Simulation summary

Formula	Space group	Case	Functional	Remark	Electron affinity [eV]
orthorhombic ordered Sn0.5Ge0.5S	Pmc21, no. 26	sheet, thickness of 5 layers	rev-vdW-DF2	doubtful	3.4
rock-salt RbF(001) surface	-	11.5 Å thick film	HSE06@PBE	-	0.7
tetragonal ZnLiKS2(100) surface	I-4m2, no. 119	7.8 Å thick film	PBE0@PBE	-	2.1
trigonal Hg2MgSTe2(11-20) surface	P3m1, no. 156	8.9 Å thick film	r2SCAN meta-GGA	-	4.2
trigonal CuLiCl2(11-20) surface	P3m1, no. 156	7.8 Å thick film	PBE+D3	-	2.9
monoclinic Mo3SSe3Te2	Cm, no. 8	sheet, layer number N = 1	PBE+D3(BJ)	doubtful	3.8
tetragonal KH2N(100) surface	P42/ncm, no. 138	5.0 Å thick film	PBEsol+D3	-	0.9
Bi2S3	-	sheet	LAK	-	5.1